With WC, we obtain for Ag$_{6}$TeSe$_{6}$ [R$\bar{3}$m] (remark: doubtful: it includes the strain energy of another functional's geometry) a ΔH$_{f}$ of 0.1 eV/atom.
Calculations on MgSO$_{4}$ (magnesium sulfate) [I$\bar{4}$] with RPA@r2SCAN yield a ΔH$_{f}$ of -2.1 eV/atom. Experiment gives MgSO4 (Cmcm) a formation enthalpy of -1284.9 kJ/mol, or -2.2195 eV/atom (298 K).
With PET-OMat-S (machine-learned potential), we obtain for RhCu2Zn4 [I4/mmm] a ΔH$_{f}$ of -0.2 eV/atom.
Calculations on Zn$_{3}$Cd$_{2}$MgO$_{6}$ [P3m1] with PBEsol yield a ΔH$_{f}$ of -1.5 eV/atom.
With HSE06, we obtain for Ga$_{2}$Ir [Immm] a ΔH$_{f}$ of -0.5 eV/atom.
With PBEsol, we obtain for Pt6SiGe [I-42m] a ΔH$_{f}$ of -0.4 eV/atom.
Calculations on Cs4Cu3AgPo4 [I-42m] with PET-MAD-S 1.6 (machine-learned potential) yield a ΔH$_{f}$ of -0.5 eV/atom.
With SCAN, we obtain for Ni2WCu [P4/mmm] a ΔH$_{f}$ of 0.0 eV/atom.
Calculations on Ni$_{2}$AuSr$_{2}$ [Immm] with PET-OMat-S (machine-learned potential) yield a ΔH$_{f}$ of -0.3 eV/atom.
Calculations on Mo$_{2}$LuSi$_{2}$ [I4/mmm] with PBEsol yield a ΔH$_{f}$ of -0.5 eV/atom.
With LDA, we obtain for BiK$_{2}$LiCl$_{6}$ [R3] (remark: doubtful: it includes the strain energy of another functional's geometry) a ΔH$_{f}$ of -1.7 eV/atom.
Calculations on CaAgN [P42/mmc] with PET-MAD-S 1.6 (machine-learned potential) yield a ΔH$_{f}$ of -0.4 eV/atom.
Calculations on Pb$_{2}$NiZnY [I$\bar{4}$m2] with r2SCAN yield a ΔH$_{f}$ of -0.1 eV/atom.
With rev-vdW-DF2, we obtain for PdTi$_{2}$ScN [I4/mcm] (remark: doubtful: it includes the strain energy of another functional's geometry) a ΔH$_{f}$ of -1.2 eV/atom.
Calculations on Rh$_{3}$TaTi$_{2}$ [P4/mmm] with r2SCAN yield a ΔH$_{f}$ of -0.7 eV/atom.
Calculations on SnMoHf [I4/mmm] with PBEsol yield a ΔH$_{f}$ of -0.2 eV/atom.